Simulation summary

Heusler Cu2TiIn (Fm-3m) / DFT-r2SCAN / crystallographic density D_x: 8.08 g/cm³ / signed distance to the hull of all other phases (positive above): 3 meV atom⁻¹ / energy of cohesion: 3.88 eV/atom / density of states at the Fermi energy: 0.45 per eV per atom
BaRu(SO4)2 (P-3) / DFT-HSE06 / calculated direct band gap: 4.08 eV / crystallographic density D_x: 4.40 g/cm³
La2HfTe4S (Pbam) / r²SCAN+rVV10 / net magnetic moment μ: 0.00 Bohr magnetons per atom
Li3Ag2Sc3In2O10(0001) slab (P-3m1) / DFT-r2SCAN / γ_surf: 0.78 J m⁻²
CaIrIn4 (Pmma), (101) surface / DFT-r2SCAN / workfunction: 3.81 eV
L12 CrPt3 (Pm-3m) / DFT-r2SCAN / formation energy per atom: -0.34 eV/atom
MgNi2Si2(11-20) slab (P-3m1) / RPBE / ΔE_H (RPBE): -0.12 eV
Y2Cd2(OH)6Cl3F (P2_1/m) / HSE06+D3 / net magnetic moment μ: 0.00 Bohr magnetons per atom
CrMnB8 (P2/m) / DFT-r2SCAN (remark: the magnetic order is undecided) / net magnetic moment μ: 0.08 Bohr magnetons per atom
monoclinic Cu2SiS3 (Cc) / DFT-r2SCAN / V/N: 17.4 A^3/atom
CsTa2O5F (P41212) / DFT-r2SCAN / bulk modulus B_0: 86 GPa
Rh2ZnIn(3 3 1) slab (Fm-3m) / r²SCAN+rVV10 / γ_surf: 2.18 J m⁻²
Ba4Ag2O (P21/m) / DFT-r2SCAN / crystallographic density D_x: 4.66 g/cm³ / signed distance to the hull of all other phases (positive above): 44 meV atom⁻¹ / energy of cohesion: 3.29 eV/atom / density of states at the Fermi energy: 0.50 per eV per atom
CaHf2ZrN4 (R-3m) / DFT-r2SCAN / modulus of elasticity in shear: 162 GPa / elastic modulus (E): 390 GPa
NaBa3Cu3P3 (R3m) / r²SCAN+rVV10 / V/N: 25.4 A^3/atom
CuAlSi2N4(1 0 1) slab (I-4) / DFT-r2SCAN (remark: may be polar) / γ_surf: 2.54 J m⁻²
KReN2 (Cmce) / r²SCAN+rVV10 / bulk modulus B_0: 49 GPa
Al2Ta3Si2S12 (P-62m) / DFT-r2SCAN / formation energy per atom: -1.04 eV/atom
fluorite-type LaH2 (Fm-3m), no spin / DFT-r2SCAN / crystallographic density D_x: 5.15 g/cm³ / energy of cohesion: 3.60 eV/atom / density of states at the Fermi energy: 0.304 per eV per atom [observed: LaH2 (fcc, Fm-3m): density 5.14 g/cm³]
Yb2C (P-3m1) / DFT-r2SCAN / calculated E_gap: 0.00 eV
La2OCl4 (P2_1/m) / DFT-r2SCAN / net magnetic moment μ: 0.00 Bohr magnetons per atom
ordered Cd0.5Zn0.5SnO3 (P-1) / HSEsol / V/N: 12.3 A^3/atom
V2W (P-3m1), (01-11) surface / DFT-r2SCAN / workfunction: 4.92 eV
K2Sn2O3 (P4_12_12) / r²SCAN+rVV10 / formation energy per atom: -1.63 eV/atom